Computed values

Compound  System  Theory  Remark  Result
isolated TiO₂(101) slab of 6 cation layers cleaved from bulk anatase (I41/amd)  p(2×1), clean surfaces, 2 substitutional Dy at Ti sites with 1 O vacancy per 39 Å² cell, dopants in the middle of the film  r2SCAN+rVV10  not checked against measurements  solution energy (taking up bixbyite Dy2O3 and giving off rutile TiO2) 1.023 eV per Dy; absolute difference in vacuum-level step between the doped and undoped films 0.18 eV
a free-standing (001) film of 6 cation layers cut from monoclinic (P21/c) HfO2  2×1 cell, bare, doped with 2 Dy for Hf and 1 O vacancy per 53 Å² cell, dopants in the outermost cation layer  one-shot HSE06 on r2SCAN+rVV10 orbitals and geometries  not checked against measurements  E_sol per Dy (bixbyite Dy₂O₃ → monoclinic HfO₂) -0.140 eV per Dy